| compound | symmetry | system | theory | remark | me* [m₀] | experimental value |
|---|---|---|---|---|---|---|
| GeSi₂N₄ | P2₁/m | biaxial ε∥ = +0.8%, (001) plane | PBE+D3 | doubtful | 0.50 | - |
| Sr₂HfZrO₆ | Pmm2 | under 12 GPa pressure | LDA | - | 0.52 | - |
| BaCaZr₂O₆ | P4/mmm | - | r²SCAN | - | 0.52 | - |
| SrAl₂TiO₆ | R32 | under 5 GPa pressure | rSCAN | doubtful | 1.90 | - |
| Sc₂InAl₂N₅ | R3̄m | under biaxial strain of +4.5% in the (0001) plane, other dimensions fixed | PBEsol | - | 0.43 | - |
| CuAu-ordered AlGaAs₂ | P4̄m2 | - | TASK | - | 0.17 | - |
| B₆N₅As | R32 | - | LDA | doubtful | 0.73 | - |
| InGa₂AlO₆ | Cm | - | RPBE | - | 0.25 | - |
| Sn3S2Se4 | P3m1 | - | r2SCAN+D3(BJ) | - | 0.37 | - |
| wurtzite CdS | P6₃mc | under biaxial strain of +2.4% in the (112̄0) plane, other dimensions fixed | rSCAN | - | 0.14 | unstrained CdS (P63mc): electron mass 0.21 m_e (average weighted mass) |
| InGa₄AlN₆ | P3m1 | - | MS2 | - | 0.16 | - |
| InBAsP | Pmn2₁ | - | PBE | doubtful: the gap is so narrow that the bands may be inverted | 0.35 | - |